Calculated properties

1. CsCl-type LiAg: HSE06 with spin–orbit coupling Seebeck coefficient S of the undoped material at 300 K -2 uV/K, Seebeck coefficient S of the undoped material at 600 K -5 uV/K, Seebeck coefficient S of the undoped material at 900 K -8 uV/K
2. Ca₄BiAsO (No. 107), conduction electrons: HSE06 with spin–orbit coupling maximum power factor divided by relaxation time at 300 K 4.2 ×10¹⁰ W/(m K² s), maximum power factor divided by relaxation time at 600 K 14 ×10¹⁰ W/(m K² s), maximum power factor divided by relaxation time at 900 K 26 ×10¹⁰ W/(m K² s)
3. Fe3Si (Fm-3m): r2SCAN (remark: without LO-TO splitting) highest-frequency Γ mode without LO–TO splitting 347 cm-1
4. TlBiS₂ (No. 166), conduction electrons: r2SCAN with spin–orbit coupling (remark: The undoped crystal's own electrons and holes change the coefficient by 10 μV/K or more up to 10¹⁹ per cm³ at 600 K and up to 10¹⁹ at 900 K, and the second set's often at heavier doping and lower temperature too. Those values hang on the gap, and on giving electrons and holes the same relaxation time. r2SCAN usually makes a gap too narrow. HSE06 gives these bands a gap of 0.27 eV) Seebeck coefficient at 900 K and a carrier concentration of 1e+18 cm⁻³ -61 uV/K, Seebeck coefficient at 900 K and a carrier concentration of 1e+19 cm⁻³ -191 uV/K, Seebeck coefficient at 900 K and a carrier concentration of 1e+20 cm⁻³ -174 uV/K
5. InSiS₃ (No. 162): r2SCAN+rVV10 rms thermal displacement of In atoms parallel to c at 298 K 0.155 Å, In RMS displacement ⊥ c at 298 K 0.092 Å, rms thermal displacement of Si atoms parallel to c at 298 K 0.127 Å, Si RMS displacement ⊥ c at 298 K 0.085 Å, rms thermal displacement of S atoms parallel to c at 298 K 0.134 Å, S RMS displacement ⊥ c at 298 K 0.095 Å
6. Sr4Fe4O11 (Cmmm): r2SCAN+U mean on-site force constant Φ_ii of Sr 109 N/m, mean on-site force constant Φ_ii of Fe 315 N/m, mean on-site force constant Φ_ii of O 156 N/m
7. Bi₄GeTe₆S (No. 164): r2SCAN+rVV10 ΔE_f -0.26 eV atom⁻¹
8. CuAlZrS4 (Imma), holes: r2SCAN with spin–orbit coupling (remark: The undoped crystal's own electrons and holes change the coefficient by 10 μV/K or more up to 10¹⁸ per cm³ at 300 K, up to 10¹⁹ at 600 K and up to 10²⁰ at 900 K, and the second set's often at heavier doping and lower temperature too. Those values, of which some even have their sign reversed, hang on the gap, and on giving electrons and holes the same relaxation time. r2SCAN usually makes a gap too narrow. HSE06 gives these bands a gap of 0.86 eV) Seebeck coefficient at 600 K and a carrier concentration of 1e+18 cm⁻³ -39 uV/K, Seebeck coefficient at 600 K and a carrier concentration of 1e+19 cm⁻³ 208 uV/K, Seebeck coefficient at 600 K and a carrier concentration of 1e+20 cm⁻³ 266 uV/K, Seebeck coefficient at 600 K and a carrier concentration of 1e+21 cm⁻³ 102 uV/K